Simulation summary

Ru(0001), with a quarter layer of O in hcp hollows (2×2), C atom (bonded to H, 2 C and Zr; one of 5 alike) of intact adsorbed ZrCp(NMe2)3, coverage 0.99 per nm² | PBEsol ΔSCF on r2SCAN+rVV10 geometries (remark: its lab check passed, but had no case like this) | core-level C 1s binding energy (from the Fermi level, calibrated to one measured line): 284.63 eV
hydroxylated monoclinic HfO2(-111), with 2.3 terminal OH and 2.3 bridging OH per nm², C atom (bonded to 3 H, N and Hf) of intact adsorbed Hf(NEtMe)4, coverage 0.76 per nm² | r2SCAN ΔSCF on r2SCAN+rVV10 geometries (remark: its lab check passed, but had no case like this) | core-level C 1s binding energy (from the vacuum level of the adsorbate-free surface, calibrated to one measured line): 289.99 eV
amorphous SiO2 with a surface OH density of 4.1 nm⁻², C atom (in a molecule with no bond to the surface; bonded to 2 O and C) of intact adsorbed CF3COOH, coverage 0.69 per nm² | r2SCAN ΔSCF on r2SCAN+rVV10 geometries (remark: its lab check passed, but had no case like this; one small patch, and a learned potential made the glass; the surface is metastable, as it has a lower form) | core-level C 1s binding energy (from the vacuum level of the adsorbate-free surface, calibrated to one measured line): 295.72 eV
0.5 ML O(3-fold hollow)/Mo(110)-(2×1), C atom (bonded to H, 2 C and Ru; one of 4 alike) of intact adsorbed tricarbonyl(1,3-cyclohexadiene)ruthenium, coverage 0.89 per nm² | r2SCAN ΔSCF on r2SCAN+rVV10 geometries (remark: its lab check passed, but had no case like this; at best metastable, as a reacted form is lower) | core-level C 1s binding energy (from the Fermi level, calibrated to one measured line): 284.50 eV
bare amorphous Al2O3, C atom (in C2H6Al; bonded to 3 H and Al, and to Al of the surface) of reacted AlMe3 (split into C2H6Al (on Al and O) and CH3 (on Al)), coverage 0.90 per nm² | PBEsol ΔSCF on r2SCAN+rVV10 geometries (remark: its lab check passed, but had no case like this; one small patch, and a learned potential made the glass; other products may be lower) | core-level C 1s binding energy (from the vacuum level of the adsorbate-free surface, calibrated to one measured line): 290.62 eV
Ir(111), with a quarter layer of O in fcc hollows (2×2), C atom (in C9H15Pt; bonded to 3 H and Pt; 5.4 Å above the adsorbate-free surface's top heavy atom) of the adsorbed product of the step Pt(MeCp)Me3 → C9H15Pt* + H* (Pt(MeCp)Me3 dissociates at a C-H bond of the ring's methyl), coverage 0.98 per nm² | r2SCAN ΔSCF on r2SCAN+rVV10 geometries (remark: its lab check passed, but had no case like this; the product may have lower forms; a charge-transfer final state, so the main line may lie higher) | core-level C 1s binding energy (from the Fermi level, calibrated to one measured line): 284.12 eV
Si(100)-(2×1) with two F atoms per dimer, one at each end, C atom (in CH3AlCl; bonded to 3 H and Al) of reacted AlMe2Cl (split into CH3AlClF (with F from the slab, on F) and CH3 (on Si)), coverage 0.85 per nm² | r2SCAN ΔSCF on r2SCAN+rVV10 geometries (remark: its lab check passed, but had no case like this; other products may be lower) | core-level C 1s binding energy (from the vacuum level of the adsorbate-free surface, calibrated to one measured line): 289.76 eV
gaseous cyclohexene, C atom (bonded to H and 2 C; one of 2 alike), isolated molecule | HSE06 ΔSCF on r2SCAN+rVV10 geometries | core-level C 1s binding energy (from the vacuum level, calibrated to one measured line): 290.04 eV | core-level C 1s binding-energy shift (relative to C bonded to 4 H in gaseous CH4): -0.80 eV